Calculated properties

crystal; symmetry; system; theory; remark; result
cubic BAs; -; Be–vacancy complex (Be_B–V_As); DFT-HSE06; "Be_B–v_As can rearrange into a lower defect; v_As(+1) can rearrange into a lower defect"; E_bind for Be_B (q = -1) + V_As (q = +1) → (Be_B–V_As) (q = 0) (> 0 is attractive) 1.43 eV
monoclinic LuNbO4; #13; Lu vacancy (V_Lu); r²SCAN with HSE06 band edges; further charges may be stable; "unpaired electron count at charge +2 1; unpaired electron count at charge +1 2; unpaired electron count at charge 0 1; unpaired electron count at charge -3 0.00"
orthorhombic Cu2MgSiSe2S2; #42; Se vacancy (V_Se); r²SCAN with HSE06 band edges; -; "zero-phonon line energy E_ZPL for capture of an electron by the defect with charge +2 1.69 eV; E_rel (e⁻ capture at q = +2) 0.32 eV; ⟨ħω⟩ (e⁻ capture, initial q = +2) 32 meV; lower limit of the Huang-Rhys parameter for electron capture at q = +2 10.2; classical barrier for electron capture by multiphonon emission at a center of charge +2 1.45 eV; photoluminescence peak energy for radiative recombination of a conduction-band electron with the defect in charge state +2 1.37 eV"
triclinic BaAg2CuV2O8(001) slab; #2; outermost layer half a layer of Cu, subsurface O, O, Ag, O, V, O and Ba, from the bulk band edges; DFT-r2SCAN; -; ionisation energy 5.93 eV
orthorhombic Er2HfS5; #62; substitutional N on the S site (N_S), Wyckoff position 8d at (0.1, 0.04, 0.66), chemical potential limit that minimizes the defect formation energy; r²SCAN with HSE06 band edges; -; E_form (E_F at midgap) 1.73 eV
HfTi2O; Cmmm; (110) surface, ending in Hf over Ti; DFT-r2SCAN; -; E_vac − E_F 3.29 eV
tetragonal ordered Mg0.25Cd0.5Zn0.25Te; #82; substitutional Tm on the Cd site (Tm_Cd), multiplicity 2, Wyckoff letter c, fractional position 0, 0.5, 0.25; r²SCAN+rVV10 with HSE06 band edges; "further charges may be stable; 4f levels left out"; "E(+1/−1) - E_VBM 2.11 eV; E_CBM - E(+1/−1) 0.03 eV"
haidingerite (CaHAsO4·H2O); -; O vacancy (V_O), Wyckoff position 8d at (0.11, 0.01, 0.66), chemical potential limit that minimizes the defect formation energy; r²SCAN+rVV10 with HSE06 band edges; further charges may be stable; "formation energy E_f of the defect with charge +2 for a Fermi level at the top of the valence band -4.68 eV; formation energy E_f of the defect with charge 0 for a Fermi level at the top of the valence band 1.78 eV"
YInO3; P63cm; (10-10) surface, ending in O over YInO, O and YInO3; DFT-r2SCAN; -; Δz of surface O (positive away from the slab center) -0.07 Å
monoclinic BaSc2Si3O10(100) slab; #11; outermost layer 2 O, subsurface O; DFT-r2SCAN; -; Δz of surface O (positive away from the slab center) -0.02 Å
monoclinic K2ThSeS2; #12; H interstitial defect (H_i), optimal growth conditions for forming the defect; r²SCAN+rVV10 with HSE06 band edges; -; "formation energy E_f of the defect with charge +1 for a Fermi level at the top of the valence band -0.23 eV; formation energy E_f of the defect with charge 0 for a Fermi level at the top of the valence band 2.48 eV; formation energy E_f of the defect with charge -1 for a Fermi level at the top of the valence band 3.95 eV"
tetragonal ordered Mg0.5Cd0.5Se(100) slab; #115; outermost layer CdSe, subsurface MgSe, from the bulk band edges; DFT-HSE06; -; electron affinity (EA) 4.21 eV